Computed values

| Compound | Space group | Method | Result |
|---|---|---|---|
| In2SnF4 | I4/mmm, no. 139 | r2SCAN+rVV10 | elastic modulus C13 22.21 GPa; elastic modulus C33 44.05 GPa; elastic modulus C44 21.18 GPa; isotropic Poisson ratio (VRH) 0.286 |
| MoNiCu | I4mm | DFT-PBEsol | elastic modulus C13 175.6 GPa; elastic modulus C33 290.4 GPa; elastic modulus C44 145.6 GPa; isotropic Poisson ratio (VRH) 0.308; aggregate compressional wave velocity V_P 6.010 km s⁻¹; isotropic aggregate V_S 3.163 km s⁻¹ |